Simulation summary

According to r2SCAN meta-GGA, LaFeAsO [P4/nmm] has a V<sub>zz</sub>(La) of 5.68 ×10²¹ V/m², an EFG asymmetry parameter η at the La site of 0.30, an absolute value of eQV_zz/h at the lanthanum nucleus of 28.3 MHz, a position of the highest-frequency peak in the lanthanum NQR spectrum of 6.01 MHz, a V<sub>zz</sub>(Fe) of 1.97 ×10²¹ V/m² and an EFG asymmetry parameter η at the Fe site of 0.77.